First-principles data

compound & space group & system & method & remark & result & expt. \\
\hline
CaLaAlSn & Amm2, orthorhombic & - & LDA & - & density of states within about 0.2 eV of the Fermi level 0.579 states/eV per atom; mean Fermi velocity 3.052 10⁵ m/s & - \\
Ce$_{2}$CoNiN & P4/mmm, tetragonal & - & LDA & - & density of states within about 0.2 eV of the Fermi level 2.367 states/eV per atom; largest spin moment on one atom 0.000 μB & - \\
Na2LiFeH6 & P-3m1 & - & WC & - & density of states within about 0.2 eV of the Fermi level 0.559 states/eV per atom; spin polarisation near the Fermi level -100 %; largest spin moment on one atom 1.025 μB & - \\
CaF2-type NiSi$_{2}$ & - & -0.75% (001) biaxial strain & WC & - & density of states within about 0.2 eV of the Fermi level 0.295 states/eV per atom; mean Fermi velocity 6.706 10⁵ m/s; energy relative to the unstrained cell 0.622 meV/atom; mean in-plane stress, positive in tension -1.034 GPa & - \\
In2NAs & R3m & - & r2SCAN & - & density of states within about 0.2 eV of the Fermi level 0.160 states/eV per atom & - \\
Ba$_{4}$PtOI$_{2}$ & P2/m, monoclinic & - & PBEsol & - & density of states within about 0.2 eV of the Fermi level 0.493 states/eV per atom & - \\
Ti4NiAg & P4/mmm & +2% biaxial strain in the (110) plane, other dimensions held & rev-vdW-DF2 & - & density of states within about 0.2 eV of the Fermi level 0.769 states/eV per atom & - \\
La$_{5}$P$_{4}$Sb & R$\bar{3}$m, rhombohedral & - & HSE06 & - & density of states within about 0.2 eV of the Fermi level 0.103 states/eV per atom & - \\
C54 TiGe$_{2}$ & Fddd, orthorhombic & +1% (010) biaxial strain & WC & - & density of states within about 0.2 eV of the Fermi level 0.380 states/eV per atom & - \\
In3Se & I4/mmm & - & LDA & - & density of states within about 0.2 eV of the Fermi level 0.337 states/eV per atom & - \\
In$_{2}$AlSb$_{3}$ & I4/mmm, tetragonal & +3% uniaxial deformation along [110] & OFR2 & - & density of states within about 0.2 eV of the Fermi level 0.609 states/eV per atom & - \\
Ti$_{3}$CrGe$_{4}$ & R$\bar{3}$m, rhombohedral & - & r2SCAN & - & density of states within about 0.2 eV of the Fermi level 0.388 states/eV per atom; spin polarisation near the Fermi level 12.06 %; largest spin moment on one atom 2.864 μB & - \\
NiRuCu$_{3}$ & Imm2, orthorhombic & +3.38% shear, axes [010] and [100] & PBEsol & - & density of states within about 0.2 eV of the Fermi level 0.922 states/eV per atom; energy relative to the unstrained cell 5.356 meV/atom; shear stress 4.359 GPa & - \\
Y$_{2}$Sc$_{2}$O & P4/mmm, tetragonal & P = 4 GPa & rev-vdW-DF2 & - & density of states within about 0.2 eV of the Fermi level 1.043 states/eV per atom & - \\
P & Pm-3m & at 5 GPa & HSE06+D3(BJ) & - & density of states within about 0.2 eV of the Fermi level 0.240 states/eV per atom; mean Fermi velocity 19.05 10⁵ m/s & - \\
BaCu$_{4}$As$_{2}$ & R$\bar{3}$m, rhombohedral & -0.8% (0001) biaxial strain & LDA & - & density of states within about 0.2 eV of the Fermi level 0.271 states/eV per atom & - \\
VReSe$_{3}$Te & Pm, monoclinic & -1% (001) biaxial strain & r2SCAN+D3(BJ) & - & density of states within about 0.2 eV of the Fermi level 0.306 states/eV per atom; energy relative to the unstrained cell 2.368 meV/atom; mean in-plane stress, positive in tension -1.870 GPa & - \\
HfPdCu & I4mm & -0.5% biaxial strain in the (110) plane & WC & - & density of states within about 0.2 eV of the Fermi level 0.401 states/eV per atom; mean Fermi velocity 4.920 10⁵ m/s & - \\
ZrAu5Ag2 & I4/mmm & on the lattice of ZrPd5Ag2 & r2SCAN & - & density of states within about 0.2 eV of the Fermi level 0.322 states/eV per atom & - \\
Ca$_{2}$WInO$_{6}$ & Fm$\bar{3}$m, cubic & - & SCAN & doubtful: the average over energy may be far from the value at the Fermi level itself, and can even change the other way & density of states within about 0.2 eV of the Fermi level 0.730 states/eV per atom & - \\
Y$_{4}$Zn$_{3}$In & R$\bar{3}$m, rhombohedral & -2% (11$\bar{2}$0) biaxial strain & r2SCAN & - & density of states within about 0.2 eV of the Fermi level 0.785 states/eV per atom; energy relative to the unstrained cell 8.866 meV/atom; mean in-plane stress, positive in tension -2.980 GPa & - \\
Ti5NbC3 & P31m & - & r2SCAN & - & density of states within about 0.2 eV of the Fermi level 0.788 states/eV per atom & - \\
Hf$_{2}$VSe$_{4}$Te$_{2}$ & P3m1, trigonal & with the lattice vectors of Mo$_{2}$VSe$_{4}$Te$_{2}$ & optPBE-vdW & - & density of states within about 0.2 eV of the Fermi level 0.459 states/eV per atom; spin polarisation near the Fermi level -1.81 %; largest spin moment on one atom 0.819 μB & - \\
HfPt$_{2}$Se$_{5}$Te & P3m1, trigonal & +1.5% (0001) biaxial strain & rVV10 & - & density of states within about 0.2 eV of the Fermi level 0.194 states/eV per atom; energy relative to the unstrained cell 4.511 meV/atom; mean in-plane stress, positive in tension 1.935 GPa & - \\
SrAuAs & P$\bar{6}$m2, hexagonal & +2.4% (0001) biaxial strain & PBEsol & - & density of states within about 0.2 eV of the Fermi level 0.047 states/eV per atom; energy relative to the unstrained cell 15.74 meV/atom; mean in-plane stress, positive in tension 4.241 GPa & - \\
Ti$_{2}$Ag$_{3}$ & P4/nmm, tetragonal & - & PBEsol & - & density of states within about 0.2 eV of the Fermi level 0.527 states/eV per atom; spin polarisation near the Fermi level 5.90 %; largest spin moment on one atom 0.411 μB; energy relative to the I4/mmm structure -82.40 meV/atom & - \\
CrB$_{3}$ & R$\bar{3}$m, rhombohedral & with the lattice vectors of VB$_{3}$ & SCAN & - & density of states within about 0.2 eV of the Fermi level 0.354 states/eV per atom & - \\
Li2Ga3AlIn2 & Immm & - & r2SCAN & - & density of states within about 0.2 eV of the Fermi level 0.349 states/eV per atom & - \\
URh2Si2 & P4/nmm & - & PBEsol+SOC & - & density of states within about 0.2 eV of the Fermi level 1.422 states/eV per atom; largest spin moment on one atom 0.866 μB; largest orbital moment on one atom, in size 1.480 μB & URh2Si2 (ThCr2Si2 type, I4/mmm): ordered moment = 1.95 μB (for U) \\
TaV$_{3}$Ni$_{4}$ & Pmm2, orthorhombic & with the lattice vectors of TaV$_{3}$Pd$_{4}$ & r2SCAN & - & density of states within about 0.2 eV of the Fermi level 0.835 states/eV per atom & - \\
Ti$_{3}$Cr$_{2}$ & R$\bar{3}$m, rhombohedral & with the lattice vectors of Ti$_{3}$Mo$_{2}$ & SOGGA11 & - & density of states within about 0.2 eV of the Fermi level 1.041 states/eV per atom & - \\
BaPd$_{2}$Sb$_{2}$ & I4/mmm, tetragonal & +3.6% uniaxial deformation along [100] & r2SCAN & - & density of states within about 0.2 eV of the Fermi level 0.410 states/eV per atom; energy relative to the unstrained cell 9.496 meV/atom; uniaxial stress, positive in tension 3.390 GPa & - \\